DFT results

diamond cubic Si, carbon–vacancy pair, charge -1, Cs symmetry, local vibrational mode: the highest of 2
functional: r²SCAN
harmonic wavenumber: 785 cm-1
harmonic wavenumber (64-site cell, one k-point): 775 cm-1
harmonic wavenumber (¹³C in place of ¹²C at the defect's C): 760 cm-1

low-cristobalite SiO2(101) (single-silanol coverage: 4.9 nm⁻²), band of the rock of CH3 bonded to N (mixed with the antisymmetric deformation of CH3 bonded to N; the highest in wavenumber of 3 such; one mode per cell) at the reacting site after the step O-H* + Mo(NtBu)2(NMe2)2 → O-Mo(NtBu)2(NMe2)* + HNMe2, supercell cross-section 1.6 nm²
functional: GGA-PBEsol
remark: such values missed their lab check in r2SCAN+rVV10; the product may have lower forms
harmonic wavenumber: 1230 cm-1